Calculated properties

1. Yb₂MgSi₂ [P4/mbm], (100) surface, outermost layer a half layer of Mg, subsurface Si: DFT (r2SCAN) E_surf 1.4 J m-2
2. Zn₂SiO₄ [I-42m], (100) surface, outermost layer 2 O, subsurface Zn₂Si: DFT (r2SCAN) E_surf 1.0 J m-2
3. VO₂ [Pbca], (001) surface, outermost layer O, subsurface O and V: DFT (r2SCAN) E_surf 0.9 J m-2
4. PuRuB2 [Pnma], (001) surface, ending in Ru over Pu: DFT (r2SCAN) E_surf 2.4 J m-2
5. V₂PdC [R-3m], (10-14) surface, outermost layer V, subsurface PdC: DFT (r2SCAN) E_surf 2.0 J m-2
6. PbZr₃O₇ [P2₁/m], (001) surface, outermost layer O, subsurface O and Zr: DFT (r2SCAN) E_surf 1.0 J m-2
7. Sc6Se2S3 [C2/m], (131) surface, ending in Sc6Se2S3 over Sc6Se2S3: DFT (r2SCAN) E_surf 0.6 J m-2
8. calcium ferrite-type MgAl₂O₄ [Pnma], (201) surface, outermost layer Al, subsurface O: DFT (r2SCAN) E_surf 1.6 J m-2; vs measured: MgAl2O4 (spinel, Fd-3m): mean surface energy = 1.8 J/m² (surface enthalpy, average over faces, derived indirectly, oxide melt solution calorimetry)
9. La₂NiAl₄Ge₂ [I4/mmm], (101) surface, outermost layer Al, subsurface Ge: DFT (r2SCAN) E_surf 1.1 J m-2
10. YbPdPb [P-62m], (10-10) surface, outermost layer a half layer of YbPdPb, subsurface Pb: DFT (r2SCAN) E_surf 1.0 J m-2
11. Sc₄GeTe₃ [I4/mmm], (100) surface, outermost layer Sc₄GeTe₃, subsurface Sc₄GeTe₃: DFT (r2SCAN) E_surf 0.5 J m-2
12. scheelite-type LuVO4 [I41/a], (112) surface, ending in O over 2 O: DFT (r2SCAN) E_surf 1.1 J m-2